{"compound": "OH-terminated amorphous SiO2 (4.1 OH nm⁻²)", "system": "etch step (*O)SiF3 + CH3F(g) → *OCH3 + SiF4(g) (CH3F breaking the last Si-O back bond; once the site has reacted with 2 HF), reaction site: Si, initial bonds to F: 1.56, 1.57 and 1.57 Å, to O: 1.60 Å, bond broken: 1.60 Å, cell area: 1.45 nm²", "method": "HSE06-D3(BJ)//r2SCAN+rVV10", "remark": "not checked against measurements; a better way to the gas may need less; one patch of a glass that a learned potential made; one site of one small amorphous model; the surface is metastable, as it has a lower form", "desorption energy of the gas-phase product [eV]": 0.30}
{"compound": "OH,H-co-terminated Si(100)-(2×1), one OH and one H per dimer, with same-side placement of every OH in the row", "system": "etch step (*Si)2(*SiH)Si(OH) + H2O(g) + H2O(g) → (*Si)(*SiH)Si(OH)2 + *SiH + H2O(g) (H2O breaking the Si-Si back bond, with a second H2O as the proton's relay), 1.18 nm² surface cell", "method": "ωB97M-V//r2SCAN+rVV10 with a CCSD(T) cluster correction", "remark": "not checked against measurements; a better way to the gas may need less", "E_des of the gaseous product [eV]": 0.54}